{"formula": "V4InAlC2", "sg": "P-6m2", "case": "(11-20) surface, 7.3 Å film", "xc": "HSE06", "computed bandgap energy [eV]": 0.00}
{"formula": "Y2Sc3In3N8", "sg": "C2/m", "case": "Ge substituting for N (site 3 of 5), 1 in 16", "xc": "HSE06", "computed largest energy gap near the Fermi level [eV]": 0.494, "computed energy of the lowest unoccupied state relative to the highest occupied state [eV]": 0.494, "net spin magnetization integrated over the cell [μB]": 1, "maximum site-projected spin moment [μB]": 0.339}
{"formula": "VRh8", "case": "(100) film, about 8 Å thick ({110} on the underlying cubic axes)", "xc": "PBEsol", "mean density of states in a window of roughly ±0.2 eV centred on EF [states/eV per atom]": 1.213}
{"formula": "(100) GaAl4PAs4 surface", "sg": "Imm2", "case": "6.0 Å film", "xc": "HSE12s+SOC", "remark": "doubtful: it includes the strain energy of another functional's geometry", "E_surf [J m⁻²]": 0.90}
{"formula": "GaAl3As2Sb2", "sg": "R3m", "xc": "r2SCAN", "cell parameter a [angstrom]": 4.196, "c [angstrom]": 41.12}
{"formula": "Ca2Cu3Ga", "sg": "P63/mmc", "case": "neutral vacancy on the Ga sublattice, 36-atom cell, from the pure elements", "xc": "r2SCAN", "formation energy E_f [eV]": 2.25}
{"formula": "BaPtGa2", "sg": "R-3m", "xc": "PBEsol", "atomic volume [Å3/atom]": 23.4}
{"formula": "Pb5STe4", "sg": "C2/m", "case": "Na substituting for Pb (next to 6 Te), 1 in 15", "xc": "r2SCAN-L", "remark": "doubtful: it includes the strain energy of another functional's geometry", "substitution energy [eV]": -0.32}
{"formula": "(100) Ba5Sr4 surface", "sg": "I4/mmm", "case": "21.5 Å film", "xc": "r2SCAN+SOC", "computed bandgap energy [eV]": 0.00}
{"formula": "α-tantalum hemicarbide", "sg": "P-3m1", "case": "substitutional Ce on the Ta site, 1 in 18", "xc": "PBEsol", "cell parameter a [angstrom]": 3.120, "c [angstrom]": 4.951, "⟨dNN⟩ (dopant site, 3-fold coordination) [angstrom]": 2.370, "atomic volume change ΔΩ/Ω0 [%]": 2.269}
{"formula": "(001) RbFeS2 surface", "sg": "C2/c", "case": "7.2 Å film", "xc": "MACE-MPA-0 (machine-learned potential)", "E_surf [J m⁻²]": 0.52}
{"formula": "Hf6CuAs2", "sg": "P31m", "case": "neutral antisite Hf on the As sublattice, 27-atom cell, from the pure elements", "xc": "r2SCAN", "formation energy E_f [eV]": 4.35}
{"formula": "Mg2AgGaSe4", "sg": "I-42m", "xc": "PBEsol", "atomic volume [Å3/atom]": 25.2}
{"formula": "(100) CuFeSb surface", "sg": "P4/nmm", "case": "9.6 Å film", "xc": "r2SCAN", "E_surf [J m⁻²]": 1.10}
{"formula": "Ti3B4", "sg": "C2/m", "xc": "optB88-vdW", "mean density of states in a window of roughly ±0.4 eV centred on EF [states/eV per atom]": 0.431}
{"formula": "Pt4Cu5", "sg": "I4/mmm", "xc": "PBEsol", "atomic volume [Å3/atom]": 13.2}
{"formula": "MgZn3Se2Te2", "sg": "Cm", "case": "substitutional P on the Te site (next to 2 Mg and 2 Zn), 12.5% P", "xc": "r2SCAN", "cell parameter a [angstrom]": 14.06, "lattice constant b [angstrom]": 4.163, "c [angstrom]": 7.225, "⟨dNN⟩ (dopant site, 4-fold coordination) [angstrom]": 2.376, "atomic volume change ΔΩ/Ω0 [%]": -2.436}
{"formula": "ZrAg2", "sg": "I4/mmm", "xc": "WC", "mean density of states in a window of roughly ±0.2 eV centred on EF [states/eV per atom]": 0.565, "average Fermi velocity [10⁵ m/s]": 2.452}
{"formula": "BaCaNi4Ge2", "sg": "P-6m2", "xc": "PET-OMat-S (machine-learned potential)", "atomic volume [Å3/atom]": 19.3}
{"formula": "wurtzite indium arsenide", "case": "substitutional Cr on the In site, 1 in 18", "xc": "PBEsol", "substitution energy [eV]": 1.58}
{"formula": "Zr4PtSi", "sg": "P4/mcc", "xc": "PBEsol", "formation energy per atom [eV atom⁻¹]": -0.78}
{"formula": "Ga2Al2PAs3", "sg": "Amm2", "case": "substitutional Sn on the Al site (next to 2 As and 2 P), 1 in 8", "xc": "optB88-vdW", "remark": "doubtful: it includes the strain energy of another functional's geometry", "substitution energy [eV]": 2.06}
{"formula": "Mg2MnSe3", "sg": "Cm", "case": "neutral vacancy on the Mg sublattice, 30-atom cell", "xc": "r2SCAN", "remark": "not the ground state", "net spin magnetization integrated over the cell [μB]": 23, "maximum site-projected spin moment [μB]": 4.324}
{"formula": "(101) Pt2AgZn2 surface", "sg": "P4/mbm", "case": "10.5 Å film", "xc": "PBEsol", "WF [eV]": 4.59}